Simulation summary

At the DFT (r2SCAN) level, SrCaCuGe3 (Fmmm) shows an Im ε_inter at ħω = 3 eV of 13 and an Im ε_inter at ħω = 5 eV of 7.3.
At the DFT (r2SCAN) level, Mg8Pd2Au (C2/m) shows an Im ε_inter at ħω = 0.5 eV of 105, an Im ε_inter at ħω = 0.75 eV of 61, an Im ε_inter at ħω = 1 eV of 35, an Im ε_inter at ħω = 1.25 eV of 22, an Im ε_inter at ħω = 1.5 eV of 18 and an Im ε_inter at ħω = 2 eV of 13.
At the DFT (r2SCAN) level, Rh5GaAl2 (Pbam) shows an Im ε_inter at ħω = 3 eV of 14 and an Im ε_inter at ħω = 5 eV of 5.6.
At the DFT (r2SCAN) level, CoB (cobalt monoboride) (Cmcm) shows an Im ε_inter at ħω = 0.5 eV of 28, an Im ε_inter at ħω = 0.75 eV of 24, an Im ε_inter at ħω = 1 eV of 20, an Im ε_inter at ħω = 1.25 eV of 22, an Im ε_inter at ħω = 1.5 eV of 24 and an Im ε_inter at ħω = 2 eV of 25.